Within MS2, ScYN2 [P4/mmm] (remark: doubtful: it includes the strain energy of another functional's geometry) is found to have a formation energy of -1.86 eV/atom.

Within GGA-PBE, EuSrHfZrO6 [F-43m] is found to have a lattice constant a of 8.305 Å, a density of 7.018 g/cm³ and a mean distance to the nearest neighbour of 2.243 Å.